Simulation summary

HSE06 gives an N vacancy decorated with 2 F atoms in the interfacial region of SiO2 on the polar faces of GaN (distance from interface 1 1.3 Å, within GaN, (0001) Ga-face in contact with SiO2) (remark: one site in one model; a metastable level; this method missed its lab check) a Fermi level position above the GaN VBM where the stable charge state changes between +1 and 0 of 3.17 eV and a Fermi level position above the GaN VBM where the stable charge state changes between 0 and -1 of 2.42 eV.
HISS gives a near-interface Si dangling bond (3 × N back bonds) with SH added, Si3N4 on polar GaN faces (N-face (000-1) GaN/a-Si3N4 interface 2, 5.1 Å into the Si3N4) (remark: one site in one model; a metastable level in HSE06; a lower structure may be missing; the defect moves or rebonds away from this site; the carrier is trapped on other atoms nearby; the same calculation in HSE06 missed its lab check) a Fermi level position above the GaN VBM where the stable charge state changes between +1 and 0 of 1.50 eV.